Simulation summary

According to r2SCAN+rVV10, Ba2Ca2Sb2O (I4/mmm, No. 139) (T = 600 K) has a lattice thermal conductivity of 1.6 W/(m K), an isotopically pure lattice thermal conductivity of 1.6 W/(m K), a lattice thermal conductivity in 100 nm grains of 1.2 W/(m K), a lattice thermal diffusivity of 1.2 mm²/s, an isochoric heat capacity of 1.36 MJ/(m³ K) and a heat capacity weighted anharmonic linewidth percent of frequency of 7.4.
According to r2SCAN+U, NaTlNiF6 (P-31c, No. 163) (T = 300 K) has a lattice thermal conductivity of 1.7 W/(m K), an isotopically pure lattice thermal conductivity of 1.7 W/(m K), a lattice thermal conductivity in 100 nm grains of 1.5 W/(m K), a lattice thermal diffusivity of 0.64 mm²/s, an isochoric heat capacity of 2.63 MJ/(m³ K) and a heat capacity weighted anharmonic linewidth percent of frequency of 4.3.
At the r2SCAN level, YAl3O6 (C2/c, No. 15) (T = 300 K) shows a lattice thermal conductivity of 8.3 W/(m K), an isotopically pure lattice thermal conductivity of 8.3 W/(m K), a lattice thermal conductivity in 100 nm grains of 5.7 W/(m K), a lattice thermal diffusivity of 3.1 mm²/s, an isochoric heat capacity of 2.64 MJ/(m³ K) and a heat capacity weighted anharmonic linewidth percent of frequency of 1.5.
According to r2SCAN+U, Mg7NiO8 (P4/mmm, No. 123) (T = 300 K) has a lattice thermal conductivity (a) of 36 W/(m K), a lattice thermal conductivity (b) of 36 W/(m K) and a lattice thermal conductivity (c) of 34 W/(m K).
According to r2SCAN+rVV10, aluminum antimonide (AlSb) (P42/mnm, No. 136) (T = 600 K) has a lattice thermal conductivity of 7.2 W/(m K), an isotopically pure lattice thermal conductivity of 7.2 W/(m K), a lattice thermal conductivity in 100 nm grains of 4.6 W/(m K), a lattice thermal diffusivity of 5.5 mm²/s, an isochoric heat capacity of 1.32 MJ/(m³ K) and a heat capacity weighted anharmonic linewidth percent of frequency of 1.3.
At the r2SCAN+rVV10 level, ordered ZrSe1.5S1.5 (Pm, No. 6) (T = 300 K) shows a lattice thermal conductivity of 8.0 W/(m K), an isotopically pure lattice thermal conductivity of 8.1 W/(m K), a lattice thermal conductivity in 100 nm grains of 4.6 W/(m K), a lattice thermal diffusivity of 4.8 mm²/s, an isochoric heat capacity of 1.65 MJ/(m³ K) and a heat capacity weighted anharmonic linewidth percent of frequency of 1.1.
At the r2SCAN level, ScNbNi2Sn2 (R3m, No. 160) (T = 300 K) shows a lattice thermal conductivity of 12 W/(m K), an isotopically pure lattice thermal conductivity of 12 W/(m K), a lattice thermal conductivity in 100 nm grains of 6.8 W/(m K), a lattice thermal diffusivity of 5.5 mm²/s, an isochoric heat capacity of 2.12 MJ/(m³ K) and a heat capacity weighted anharmonic linewidth percent of frequency of 0.60.
According to r2SCAN+rVV10, PdO2 (P63mc) (at 300 K) has a lattice thermal conductivity (a) of 300 W/(m K), a lattice thermal conductivity (b) of 300 W/(m K) and a lattice thermal conductivity (c) of 5.2 W/(m K).
According to r2SCAN, K3ScSb2O6 (P-3m1, No. 164) (T = 300 K) has a lattice thermal conductivity (a) of 3.9 W/(m K), a lattice thermal conductivity (b) of 3.9 W/(m K) and a lattice thermal conductivity (c) of 1.5 W/(m K).
According to r2SCAN, CaMg3O4 (Cmmm, No. 65) (T = 600 K) has a lattice thermal conductivity of 6.8 W/(m K), an isotopically pure lattice thermal conductivity of 6.8 W/(m K), a lattice thermal conductivity in 100 nm grains of 5.5 W/(m K), a lattice thermal diffusivity of 1.8 mm²/s, an isochoric heat capacity of 3.70 MJ/(m³ K) and a heat capacity weighted anharmonic linewidth percent of frequency of 5.1.
According to r2SCAN, Dy3NiGaS7 (P63, No. 173) (T = 300 K) has a lattice thermal conductivity of 1.7 W/(m K), an isotopically pure lattice thermal conductivity of 1.8 W/(m K), a lattice thermal conductivity in 100 nm grains of 1.2 W/(m K), a lattice thermal diffusivity of 0.93 mm²/s, an isochoric heat capacity of 1.87 MJ/(m³ K) and a heat capacity weighted anharmonic linewidth percent of frequency of 2.1.
At the r2SCAN level, monoclinic gadolinium molybdate (T = 300 K) shows a lattice thermal conductivity (a) of 0.92 W/(m K), a lattice thermal conductivity (b) of 1.1 W/(m K) and a lattice thermal conductivity (c) of 0.93 W/(m K).